First-principles data

Formula, Space group, Case, Method, Remark, Result
Zn2Ir4NbHf, P4/mmm, -, r²SCAN, -, atomic volume 15.2 Å^3/atom
Mg2CdO3, P-3m1, -, HSE06, -, calculated Eg^dir 3.803 eV
KAgF6, R-3m, -, r²SCAN, doubtful: two programs disagree under PBEsol, atomic volume 14.9 Å^3/atom
PdTiS2, R-3m, -, PET-OMat-S (machine-learned potential), -, formation enthalpy -0.91 eV atom⁻¹
NiAs-type CuSn, P63/mmc, under biaxial strain of +2.4% in the (10-10) plane, PET-OMAD-S (machine-learned potential), without LO-TO splitting, highest-frequency Γ mode without LO–TO splitting 206 cm-1
La2OS2, Ibam, -, PBEsol, -, atomic volume 21.7 Å^3/atom
HgZn3S3Se, R3m, -, B3LYP, -, elastic stiffness coefficient c33 118.2 GPa; elastic stiffness coefficient c44 24.37 GPa; polycrystalline Poisson's ratio ν (Hill average) 0.300; vL (polycrystal) 4.327 km/s; polycrystalline shear wave velocity 2.311 km/s; θD from the mean sound velocity 269.6 K
Pb3Ca2O8, C2/m, -, r²SCAN, -, εs 11.2
KMgPCl6, P312, +1.2% biaxial strain in the (10-10) plane, r²SCAN+D4, -, calculated Eg^dir 3.473 eV
CdI2-type HfSe2, -, -, rVV10, -, atomic volume 25.8 Å^3/atom
CrTaF6, Fm-3m, -, vdW-DF-cx, -, density of electronic states g(E) within roughly 0.2 eV on either side of the Fermi level 1.685 states/eV per atom; spin polarisation of the electronic states near the Fermi level 24.89 %; highest spin moment of any atom 4.158 μ_B
PdPt2Ge, Fmmm, -, r²SCAN, -, formation enthalpy -0.37 eV atom⁻¹
RbCa2TaO5, Immm, -, PBEsol, -, lowest optical phonon frequency at Γ (imaginary shown as negative) 91.98 cm-1; ε∞ (isotropic average) 4.087; isotropically averaged refractive index n(λ → ∞) 2.022
2H-AlN, -, under biaxial strain of -1.5% in the (11-20) plane, r²SCAN, -, strain energy 6.219 meV per atom; average in-plane stress (tensile positive) -6.383 GPa
SrCsH2F, P4/mmm, P = 1 GPa, r²SCAN, -, a 4.772 Å; c lattice constant 4.739 Å; ρ_calc 3.717 g/cm³; mean nearest-neighbor separation 2.575 Å; shortest H nearest-neighbour distance 2.386 Å; longest H bond length in the first coordination shell 2.386 Å
VTiTaN3, P3, -, vdW-DF-cx, -, density of electronic states g(E) within roughly 0.4 eV on either side of the Fermi level 0.305 states/eV per atom
TaCuAg2Te4, P-42m, P = 3 GPa, vdW-DF2, -, atomic volume 30.6 Å^3/atom
ZnCdMg4O6, P-3m1, -, PBEsol, -, hole effective mass (harmonic mean over directions) 1.232 mₑ; GH 89.02 GPa; Hill Young's modulus EH 225.4 GPa; elastic stiffness coefficient c11 289.8 GPa; elastic stiffness coefficient c12 96.96 GPa
ZnCoHf, Cmcm, +1.5% [100] uniaxial strain, WC, -, density of electronic states g(E) within roughly 0.2 eV on either side of the Fermi level 0.546 states/eV per atom
ZrRbKClI3Br2, P1, -, TASK, -, calculated E_gap 2.92 eV
B4 ZnO, -, "[0001], [1-100] shear strain component = +2.25%", r²SCAN, -, mean nearest-neighbor separation 1.975 Å; shortest Zn nearest-neighbour distance 1.975 Å; longest Zn bond length in the first coordination shell 1.980 Å
Au9Pd2Li, P-3m1, -, MACE-MPA-0 (machine-learned potential), -, formation enthalpy -0.17 eV atom⁻¹
YNi2P2, P-3m1, -, PBEsol, -, phonon-limited basal-plane resistivity at 300 K 16.00 micro-ohm cm; phonon resistivity ρph parallel to c at T = 300 K 18.80 micro-ohm cm; electron-phonon coupling constant λ 0.315; electron mean free path at 300 K 7.433 nm
Tl4CdP4S, R3m, P = 1.5 GPa, BEEF-vdW, -, lowest optical phonon frequency at Γ (imaginary shown as negative) 22.87 cm-1
Na2PbHgCl6, R3, -1.5% uniaxial strain along [1-100], r²SCAN, -, calculated Eg^dir 3.062 eV
AuRb3C4N4, R3c, -, r²SCAN, -, ρ_calc 3.468 g/cm³; mean nearest-neighbor separation 1.694 Å; a 10.09 Å; c lattice constant 18.18 Å; average nearest-neighbor distance around Rb (CN = 10) 3.248 Å
Heusler SnPd2Sc, -, +3% [001] uniaxial strain, r²SCAN, -, density of electronic states g(E) within roughly 0.2 eV on either side of the Fermi level 0.457 states/eV per atom; Fermi velocity averaged over the Fermi surface 5.117 10⁵ m/s; orientationally averaged unscreened plasma frequency 4.472 eV; in-plane Drude plasma frequency 4.359 eV; intraband plasma frequency ωp (E ∥ c) 4.689 eV; (ρλ)_avg over directions 14.07 10⁻¹⁶ Ω m²
AgScTe2, P-421m, -, r²SCAN, -, atomic volume 26.9 Å^3/atom
Mo2Ta2CN3, Pmm2, -, MACE-MPA-0 (machine-learned potential), -, bulk elastic modulus 384 GPa
CdZn3S2Se2, Cm, -, r²SCAN, -, hole effective mass (harmonic mean over directions) 0.397 mₑ; highest zone-center phonon frequency of the computed cell 307.2 cm-1; ΔH_mix relative to Cd2SSe (Cm) and Zn2SSe (Cm) 10.05 meV per atom
MgZn3Se2Te2, Cm, -, PET-OMAD-S (machine-learned potential), without LO-TO splitting, highest-frequency Γ mode without LO–TO splitting 275 cm-1
PtS, P42/mmc, -0.8% biaxial strain in the (110) plane, r²SCAN, without LO-TO splitting, highest-frequency Γ mode without LO–TO splitting 480 cm-1